Computed values

1. NbWC (P3m1): PET-OMAD-S (machine-learned potential) C44 73.43 GPa, Poisson's ratio from the Hill-averaged bulk and shear moduli 0.328, vL (polycrystal) 5.559 km/s, polycrystalline transverse sound velocity 2.812 km/s, Debye temperature derived from elastic moduli 399.1 K
2. AgLaO2 (P63/mmc), at p = 20 GPa: BLYP (remark: without LO-TO splitting) maximum zone-center phonon frequency (no LO-TO splitting) 707 cm-1
3. zinc germanium arsenide (R3m), applied [1-100]–[0001] shear of +5.4%: GGA-PBE (remark: doubtful: the k-mesh, or the interpolation on it, may be too coarse) N(E) within ~0.2 eV of EF 0.155 states/eV per atom, mean Fermi velocity ⟨vF⟩ 4.565 10⁵ m/s
4. TiTaRe2 (Pmmm), +2% biaxial strain in the (010) plane, other dimensions held: GGA-PBEsol calculated bandgap 0.00 eV
5. HfSi6C7 (R3m): SevenNet-0+D3(BJ) (machine-learned potential) G_Hill 80.17 GPa, Young's modulus E in the Hill approximation 214.5 GPa, C11 373.3 GPa, C12 156.7 GPa, C13 125.5 GPa, C33 422.9 GPa
6. cubic calcium zirconate (Pm-3m), lattice fixed to that of SrZrO3: GGA-PBE calculated bandgap 3.26 eV
7. Hf2BiKO6 (Amm2), at p = 10 GPa: GGA-PBEsol (remark: doubtful) effective mass of electrons 1.00 m0
8. strontium digermanide (I4/mmm): DFT-LDA (remark: doubtful: it includes the strain energy of another functional's geometry) formation energy from the elements -0.17 eV atom⁻¹
9. TiWCN (P-3m1), -0.75% equibiaxial strain in (0001): GGA-PBEsol lattice parameter a 2.890 Å, lattice parameter c 11.08 Å, mass per unit volume 10.68 g/cm^3, average nearest-neighbor distance 2.147 Å, distance from tungsten to the closest atom in its first coordination shell 2.152 Å, first-shell W bond distance (max.) 2.216 Å
10. NbSi3C4 (P3m1): PET-OMAD-S (machine-learned potential) C44 15.89 GPa, Poisson's ratio from the Hill-averaged bulk and shear moduli 0.357
11. GeBiSbTe4 (R3m): rVV10 (remark: without LO-TO splitting) maximum zone-center phonon frequency (no LO-TO splitting) 162 cm-1
12. SnTi6Sb (P-6m2), at p = 7.5 GPa: SCAN N(E) within ~0.2 eV of EF 1.106 states/eV per atom
13. Hg4Sb (R-3m), at p = 1.5 GPa: GGA-PBE N(E) within ~0.2 eV of EF 0.371 states/eV per atom
14. manganese sulfide (R-3m), +1.6% equibiaxial strain in (0001): GGA-PBEsol highest spin magnetic moment among all atomic sites 4.068 Bohr magnetons, strain-induced change in total energy 3.259 meV atom⁻¹, mean in-plane normal stress in the tension-positive convention 2.191 GPa; vs experiment: unstrained MnS (α, Fm-3m): ordered moment 5 μB (for Mn, low temperature, neutron diffraction)
15. SnSiO4 (F-43m), on the lattice of TiSiO4: HSE calculated lowest direct band-gap energy E_dir 5.639 eV
16. CoCu (P-3m1): EAM (force field) G_Hill 57.63 GPa, Young's modulus E in the Hill approximation 152.5 GPa, C11 233.2 GPa, C12 124.0 GPa, C13 77.59 GPa, C33 269.7 GPa
17. TaZrGe2 (Pmmm): PET-OMAD-S (machine-learned potential) (remark: without LO-TO splitting) maximum zone-center phonon frequency (no LO-TO splitting) 291 cm-1
18. ordered In0.75Ga0.25Se (P3m1): r²SCAN+D3(BJ) lowest ω_opt(Γ) (< 0 if imaginary) 18.44 cm-1
19. Y3In2Al3N8 (Cm), -0.8% biaxial strain in the (001) plane: GGA-PBEsol strain-induced change in total energy 1.923 meV atom⁻¹, mean in-plane normal stress in the tension-positive convention -3.085 GPa
20. manganese tetraboride (Immm), spin-paired calculation: GGA-PBE (remark: doubtful: it includes the strain energy of another functional's geometry) energy referenced to the solution from a ferromagnetic initial guess 71.99 meV per Mn atom
21. ordered ZnS0.6Se0.4 (R3m): PBE+D3 calculated bandgap 1.98 eV
22. ordered AlSe0.5S0.5 (P-6m2): optB88-vdW (remark: doubtful: it includes the strain energy of another functional's geometry) formation energy from the elements -0.95 eV atom⁻¹
23. ordered Ga0.5Al0.5As0.25Sb0.75 (P-4m2): GGA-PBE (remark: without LO-TO splitting) maximum zone-center phonon frequency (no LO-TO splitting) 335 cm-1
24. LiSbS2 (P-3m1): GGA-PBEsol calculated lowest direct band-gap energy E_dir 1.070 eV